Computed values

non-crystalline SiO2 with free OH at an areal density of 1.4 nm⁻², etch step (*O)3Si(OH) + HF(g) + NH3(g) → (*O)2SiF(OH) + *OH + NH3(g) (HF breaking the Si-O back bond, with NH3 as the proton's relay), at the Si that starts bonded to O at 1.62, O at 1.64, O at 1.64 and O at 1.66 Å, whose 1.66 Å bond breaks, 1.45 nm² cell / transition-state theory on r2SCAN+rVV10 (remark: this method missed its lab check on barriers; a higher saddle may lie on the way; one patch of a glass that a learned potential made; one site of one small amorphous model; the barrier may be largely the molecule's release from another site; the saddle may be that of another motion; the surface is metastable, as it has a lower form) / log10 k (k in s⁻¹, reaction from the adsorbed state, 25 °C): -4.5 / log10 k (k in s⁻¹, reaction from the adsorbed state, 250 °C): 3.1 / log10 k (k in s⁻¹, reaction from the adsorbed state, 600 °C): 7.2